an O vacancy near the amorphous-Al$_2$O$_3$/bixbyite-In$_2$O$_3$(001) interface (interface 2, depth 3.1 Å into a-Al$_2$O$_3$, 3 aluminum neighbors) was studied in DFT-HSE06 (remark: one site in one model), where its net spin moment (charge state +1) equals 1 μB, its shortest distance across the vacancy, Al-Al (charge state +1) equals 3.77 Å and its largest Hirshfeld spin of one atom, on Al (charge state +1) equals 0.47 μB.
a near-interface V_O–H defect in the o-Hf$_{0.5}$Zr$_{0.5}$O$_2$(100)/a-SiO$_2$ stack (1.8 Å from interface 1, on the orthorhombic Hf$_{0.5}$Zr$_{0.5}$O$_2$ side) was studied in DFT-HSE06 (remark: one site in one model), where its net spin moment (charge state 0) equals 1 μB, its length of the H atom's shortest bond, to Hf (charge state 0) equals 2.058 Å, its intrinsic atomic orbital (IAO) charge of the H atom (charge state 0) equals -0.35 e and its largest Hirshfeld spin of one atom, on Zr (charge state 0) equals 0.60 μB.